Simulation summary

formula  system  theory  remark  result
amorphous SiO2 with 4.1 OH per nm²  reaction O-H* + (O)2GaMe* → (O)3Ga* + CH4 (later ligand exchange; following O-H* + GaMe3 → O-GaMe2* + CH4 and then O-H* + O-GaMe2* → (O)2GaMe* + CH4; the grafted Ga is bonded to two O of the surface), 1.45 nm² cell  r²SCAN+rVV10  may be largely strain; one patch of a glass that a learned potential made  zero-point vibrational contribution to the energy of reaction to the separated products -0.06 eV
otherwise H-covered Si(001)-2×1  reaction Cl* + H* → HCl(g) (recombinative desorption) at neighbouring atoms of two dimers in one row (Si-Cl and Ge-H), 2.36 nm² cell  r²SCAN+rVV10  -  zero-point vibrational contribution to the energy of reaction to the separated products -0.07 eV
Ag(111) with 0.9 Cl/nm² on the terrace  etch step *AgCl + *Cl → AgCl2(g) (the Ag is an adatom, and takes Cl from the terrace), 1.15 nm² surface cell  r²SCAN+rVV10  the open-shell product is less sure  ΔZPE for the step to the separated products -0.01 eV
HfO₂ (amorphous)  reaction Hf-O + HF → Hf-F + H-O of one molecule with one Hf-O bond, single representative site, r(Hf–O) = 2.25 Å, 7 O on the attacked Hf, 4 Hf on the leaving O, angles to the bond 94°/102°/125°  r²SCAN+rVV10  a learned potential made the glass; other bonds change too; the molecule splits at another bond first  zero-point contribution to the energy of reaction (referenced to the isolated molecule and pristine glass) 0.09 eV
clean stepped Si(001)-2×1 with rebonded SB steps  reaction AsH2C(CH3)3(g) → AsHC(CH3)3* + H* (dissociative adsorption) at the two atoms of the upper terrace's last dimer (bare Si and bare Si), 4.73 nm² surface cell  r²SCAN+rVV10  a bare dimer is flat rather than buckled in some state; a structure isn't fully relaxed; the steps were kept buckled, though a level form with spins is lower in some methods  ZPE contribution to the overall reaction energy, from the separated reactants to the product 0.03 eV
InGaZnO₄ (amorphous)  reaction Zn-O + HF → Zn-F + H-O of one molecule with one Zn-O bond, at one 2.05 Å bond chosen for a low-lying TS, where the attacked Zn has 4 O neighbors and the leaving O has 2 Ga and 2 Zn, at 99°, 113° and 126° to the bond  r²SCAN+rVV10  a learned potential made the glass; other bonds change too; the molecule falls apart with no barrier  zero-point contribution to the energy of reaction (referenced to the isolated molecule and pristine glass) 0.11 eV
otherwise H-covered Ge(001)-2×1  reaction SiCl2(g) → SiCl2* (addition to dangling bonds; the Si atom bridges the two sites) at the two atoms of one dimer (bare Ge and bare Ge), 2.56 nm² cell  r²SCAN+rVV10  -  ZPE contribution to the overall reaction energy, from the separated reactants to the product 0.06 eV
bare AlAs(110) surface  reaction Ga(CH3)3(g) → Ga(CH3)2* + CH3* (dissociative adsorption; Ga(CH3)2 goes to the As atom and CH3 to the Al atom) at two bonded surface atoms (bare Al and bare As), 1.36 nm² surface cell  r²SCAN+rVV10  -  ZPE contribution to the overall reaction energy, from the separated reactants to the product 0.04 eV
α-AlF₃(01-12) at its sixfold-coordinated site  ligand transfer F* + SiCl4 → Cl* + SiFCl3, which hands Cl to a top Al atom (originally bonded to 6 F; already with 2 Cl in place of as many F), 1.92 nm² surface cell  r²SCAN+rVV10  other bonds change too; the ligand ends on another atom  ΔZPE of reaction (separated reactants → separated products) 0.01 eV
stepped (0001) surface of 4H-SiC (bilayer step height), all other surface sites capped by H  reaction SiH2Cl* + H* → SiH2* + HCl(g) (elimination from an adsorbed fragment; the group's Cl leaves with the other site's H, and its Si atom bonds to that site) at an atom of a step's edge and a top atom bonded to it (C-SiH2Cl and Si-H), 2.62 nm² surface cell  r²SCAN+rVV10  the initial surface has a lower form  zero-point vibrational contribution to the energy of reaction to the separated products -0.11 eV
Au(111) with 7.7 F/nm² on the terrace  etch step *AuF + *F → AuF2(g) (the Au is an adatom, and takes F from the terrace), 1.16 nm² surface cell  r²SCAN+rVV10  the initial surface has a lower form; the open-shell product is less sure  ΔZPE for the step to the separated products 0.00 eV
Mo(110) with 5.4 Cl per nm² on its terrace  etch step *MoCl3 + *Cl → MoCl4(g) (the Mo is an adatom, and takes Cl from the terrace), 1.12 nm² cell  r²SCAN+rVV10  the open-shell product is less sure  ΔZPE for the step to the separated products -0.03 eV
Re(0001) with 1.0 F/nm² on the terrace  etch step *ReF2 + *F → ReF3(g) (the Re is an adatom, and takes F from the terrace), 1.05 nm² surface cell  r²SCAN+rVV10  the open-shell product is less sure  ΔZPE for the step to the separated products -0.01 eV
clean α-Al₂O₃(0001)  etch step *Al + *OH + HF(g) → *Al-F + H2O(g) (HF turning OH into H2O; once the site has reacted with 1 HF), 1.37 nm² surface cell  r²SCAN+rVV10  a surface atom is also pulled from its site  ΔZPE of reaction (separated reactants → separated products) -0.04 eV
clean Ru(10-10)  etch step NF3(g) → F (on 1 Ru) + NF2 (on 1 Ru) (NF3 breaking its N-F bond), 0.92 nm² surface cell  r²SCAN+rVV10  r2SCAN+rVV10's magnetism here may be an artefact  ZPE(product) − ZPE(separated reactants) -0.04 eV
clean Si(001)-2×1, strained by −3.0% in its plane, with its top layer of Bi  reaction 2 Bi (top layer) → Bi2(g) + a dimer vacancy (desorption of a group V dimer) at the two atoms of one dimer (bare Bi and bare Bi), 2.22 nm² surface cell  r²SCAN+rVV10  for the first to leave a perfect terrace  zero-point vibrational contribution to the energy of reaction to the separated products -0.05 eV
GeS₂ (amorphous)  reaction Ge-S + HF → Ge-F + H-S of one molecule with one Ge-S bond, one site picked for a low-lying product, d(Ge–S) = 2.14 Å, ∠Ge–S–Ge = 100°, attacked Ge bound to 3 S, leaving S to 2 Ge  r²SCAN+rVV10  a learned potential made the glass; the molecule splits at another bond first; the attacked bond doesn't fully break  zero-point contribution to the energy of reaction (referenced to the isolated molecule and pristine glass) 0.02 eV
fluorinated rutile SnO2(110), with 4.7 terminal F and 4.7 bridging F per nm²  etch step *SnF + *O + HF(g) + HF(g) → *SnF-F + *O-H + HF(g) (HF splitting its H-F bond over SnF and O, with a second HF as the proton's relay), 1.29 nm² surface cell  r²SCAN+rVV10  other bonds change too; sensitive to the slab's thickness; the product isn't quite the equation's  ΔZPE of reaction (isolated reactants to isolated products) 0.14 eV
RuAl(110) with 4.0 F per nm² on the terrace  etch step *AlF + *F → AlF2(g) (the Al is an adatom, and takes F from the terrace), 1.00 nm² surface cell  r²SCAN+rVV10  r2SCAN+rVV10's magnetism here may be an artefact; the open-shell product is less sure  ΔZPE for the step to the separated products -0.04 eV
otherwise clean GaN(11-20) surface  reaction CH3* → CH2* + H* (decomposition of an adsorbed fragment; the group's H moves to a surface N atom that is three or more bonds from its site, and its C atom bonds to a surface Ga atom that is two bonds from its site) at two bonded surface atoms (Ga-CH3 and N-H), 1.14 nm² surface cell  r²SCAN+rVV10  -  ΔE_ZPE of the reaction 0.02 eV
H-terminated Si(001)-(2×1)  reaction Cl(g) + H* → HCl(g) (abstraction by a radical) at a surface Si atom, 2.36 nm² surface cell  r²SCAN+rVV10  the path is probably at a poor site  ΔZPE of reaction (separated reactants → separated products) -0.03 eV
clean monoclinic ZrO₂(001) surface  etch step HF(g) → F (on 1 Zr) + H (on 1 O) (HF splitting its H-F bond, starting over Zr and O), 1.07 nm² surface cell  r²SCAN+rVV10  the surface is metastable, as it has a lower form  ZPE(product) − ZPE(separated reactants) 0.11 eV
clean GaAs(001)-c(4×4)β, strained by +3.0% in its plane  reaction 2 As (top layer) → As2(g) + a dimer vacancy (desorption of a group V dimer) at the two atoms of one dimer (bare As and bare As), the block's central dimer, A_cell = 1.35 nm²  r²SCAN+rVV10  for the first to leave a perfect terrace  zero-point vibrational contribution to the energy of reaction to the separated products -0.04 eV
(110)-oriented MgF₂ surface  ligand transfer F* + Hacac → acac* + HF, which hands acac to a top Mg atom (originally bonded to 5 F), 1.58 nm² surface cell  r²SCAN+rVV10  the product has a lower form  ΔZPE of reaction (separated reactants → separated products) -0.11 eV
otherwise clean Si(001)-2×1 with one P atom occupying the closest equivalent top site that is not bonded to the site  reaction SiH2* → SiH* + H* (decomposition of an adsorbed fragment; the group's H moves to a surface Si atom that is bonded to its site) bridging neighbouring atoms of two dimers in one row (Si and Si), 2.36 nm² surface cell  r²SCAN+rVV10  a structure isn't fully relaxed  ΔE_ZPE of the reaction -0.03 eV
Pt(111) with 0.9 Cl per nm² on its terrace  etch step *PtCl2 + *Cl → PtCl3(g) (the Pt is an adatom, and takes Cl from the terrace), 1.07 nm² cell  r²SCAN+rVV10  its electronic state is in doubt; the open-shell product is less sure  ΔZPE for the step to the separated products -0.03 eV
bare TiN(111), ending in Ti  etch step XeF2(g) → F (on 3 Ti) + XeF (near the surface, with no covalent bond to it) (XeF2 breaking its Xe-F bond), 0.93 nm² surface cell  r²SCAN+rVV10  its electronic state is in doubt; r2SCAN+rVV10's magnetism here may be an artefact  ZPE(product) − ZPE(separated reactants) 0.00 eV
bare MgO(100)  ligand transfer O* + Hhfac → O-H* + hfac*, which hands hfac to a top Mg atom (originally bonded to 5 O), 1.41 nm² cell  r²SCAN+rVV10  -  ZPE(product) − ZPE(separated reactants) -0.02 eV
otherwise clean Ge(001)-2×1 having one As atom as dimer partner of the first atom  reaction Cl* + H* → HCl(g) (recombinative desorption) at neighbouring atoms of two dimers in one row (Ge-Cl and Ge-H), 2.56 nm² surface cell  r²SCAN+rVV10  -  zero-point vibrational contribution to the energy of reaction to the separated products -0.06 eV
amorphous Si3N4 with 4.3 F and 4.3 NH per nm²  etch step (*N)3SiF + H2O(g) → (*N)2SiF(OH) + *NH (H2O breaking the Si-N back bond), at the Si that starts bonded to F at 1.58, N at 1.73, N at 1.77 and N at 1.80 Å, whose 1.80 Å bond breaks, 1.16 nm² cell  r²SCAN+rVV10  its edge-sharing tetrahedra may be unusually reactive; one patch of a glass that a learned potential made; one site of one small amorphous model; the surface is metastable, as it has a lower form  ZPE(product) − ZPE(separated reactants) 0.10 eV
clean Cu(110)  etch step CCl4(g) → CCl2 (on 2 Cu) + 2 Cl (each on 2 Cu), where the CCl2 is held only through its Cl, with no bond from its C to the surface (CCl4 breaking its C-Cl bond), 1.08 nm² surface cell  r²SCAN+rVV10  a far lower form of the product probably exists; a structure isn't fully relaxed  ZPE(product) − ZPE(separated reactants) -0.06 eV
clean Rh(111)  reaction MoO2Cl2 → MoO2Cl* + Cl* (dissociative adsorption), 0.99 nm² surface cell  r²SCAN+rVV10  r2SCAN+rVV10's magnetism here may be an artefact  ZPE contribution to the overall reaction energy, from the separated reactants to the product 0.00 eV